Q: What does r2SCAN+rVV10//rev-vdW-DF2 give for the reaction CH3CNC* → CH2CNC* + H* on Ru(0001) (remark: the same calculation in rev-vdW-DF2 missed its lab check)?
A: The ETS − EIS, with the adsorbed reactant as initial state is 0.38 eV.

Task: estimate the rev-vdW-DF2 result for cyclo[CCHCH(O)CHCHCH]* → cyclo[CCCH(O)CHCHCH]* + H* on Mo(110) (remark: this method missed its lab check).
Answer: ETS − EIS, with the adsorbed reactant as initial state 1.11 eV